Computed values

## ZrScLaMgO [Pmmm]
MACE-MPA-0 (machine-learned potential) results
volume: 21.1 Å3/atom